Computed values

adsorbed OH on the rhodium (111) surface already bearing 1.9 methylcyclopentadienyl groups per square nanometer, supercell area of 1.57 nm² / r2SCAN+rVV10//rev-vdW-DF2 (remark: the same calculation in rev-vdW-DF2 missed its lab check on clean surfaces; the slab's lower magnetic state isn't used) / formation energy (against H2O(g) and H2(g)) -0.15 eV
free-standing (011) slab of polar orthorhombic (Pca21) HfO2 with 8 cation layers, c as the polar axis, unpassivated / one-shot HSE06 on r2SCAN+rVV10 orbitals and geometries (remark: not checked against measurements) / energy of the crystal that it was cut from relative to the bulk monoclinic (P21/c) phase 71.9 meV per cation